First-principles data

P21/c ZrO2 with 3.12% of the cations replaced by Mg, charge-balanced by O vacancies at 1.56% site concentration, clamped to the polar phase's (001) plane at +2% biaxial strain, in its own lowest orientation, one quasi-random Zr31MgO63 cell
functional: DFT (PBEsol)
remark: not checked against measurements
pseudocubic lattice parameter, shortest axis: 5.146 Å
intermediate pseudo-cubic cell parameter: 5.150 Å
longest edge of the pseudocubic cell: 5.353 Å